Simulation summary

Calculations on an O atom (bonded to 1 In and 2 Ga; 2.98 Å from the defect) at interstitial H (charge -1; as a hydroxyl; nearest metals Zn at 2.3 Å, Ga at 2.3 Å, In at 2.5 Å, Ga at 2.8 Å and Ga at 3.0 Å) in In-Ga-Zn oxide (amorphous, 1:4:1 metal atomic ratio) with LAK on r2SCAN geometries (remark: such values missed their lab check; a learned potential made the glass; metals trap two of the electrons, and in HSE06 such forms are almost never as stable as charge +1) yield a quadrupole coupling C_Q of ¹⁷O of 4.60 MHz.

With HSE06 on r2SCAN geometries, we obtain for an O atom (bonded to 2 In and 2 Ga; 3.35 Å from the defect) at an O vacancy holding one H (charge +1; as H on metal; the missing O was bonded to 4 In; nearest metals In at 2.2 Å, In at 2.2 Å, In at 2.4 Å, In at 2.6 Å and In at 3.6 Å) in amorphous In-Ga oxide (In:Ga = 2:1) (remark: such values missed their lab check; a learned potential made the glass; the sign means little, as η is near 1) a quadrupole coupling C_Q of ¹⁷O of 3.07 MHz.

Calculations on an O atom (bonded to 3 In; 3.04 Å from the defect) at an O vacancy with one H 3.1 Å away (charge -1; as H on metal; the missing O was bonded to 4 In; the metals nearest to the vacant site are In at 1.7 Å, In at 1.9 Å, In at 2.2 Å, In at 3.1 Å and In at 3.7 Å) in In-Ga-Zn oxide (amorphous, 10:1:1 metal atomic ratio) with r2SCAN meta-GGA (remark: such values missed their lab check; a learned potential made the glass; it may ionize in a larger cell; metals trap two of the electrons, and in HSE06 such forms are almost never as stable as charge +1) yield a quadrupole coupling C_Q of ¹⁷O of -4.16 MHz and a field-gradient asymmetry η of 0.86.

Calculations on an O atom (bonded to 2 Ga and 1 Zn; 3.46 Å from the defect) at interstitial H (charge -1; as H on metal; nearest metals Ga at 1.5 Å, Zn at 2.1 Å, Ga at 2.7 Å, Zn at 2.9 Å and Ga at 3.1 Å) in a-Ga-Zn-O (cation ratio Ga:Zn = 1:1) with HSE06 on r2SCAN geometries (remark: such values missed their lab check; a learned potential made the glass; usually not the lowest form at this charge; includes a lasting rearrangement of the glass) yield a quadrupole coupling C_Q of ¹⁷O of 6.18 MHz.